{"compound": "H₂O* dissociation to OH* + H* on PF₃/Ru(0001) with 2.9 PF₃ species/nm²", "system": "1.02 nm² cell", "method": "RPBE//rev-vdW-DF2", "remark": "any barrier to entering the layer is left out", "energy of the activated complex relative to the reactant in the gas phase [eV]": 0.83}
{"compound": "SiH₂Cl₂* → SiH₂Cl* + Cl* on Si-terminated TaSi₂(101̄2) with 9.2 Cl nm⁻² preadsorbed", "system": "1.53 nm² cell", "method": "r²SCAN+rVV10//rev-vdW-DF2", "remark": "the same calculation in rev-vdW-DF2 missed its lab check on clean surfaces' barriers; the layer has a lower arrangement that the search missed; the surface itself rearranges; counts from the reactant's rearranged layer; the top may be too high, as its layer is in a higher form than the reactant's; may include a further rebuilding of the surface; the layer is metastable; only an estimate, as no saddle converged", "energy of the activated complex relative to the reactant in the gas phase [eV]": 2.66}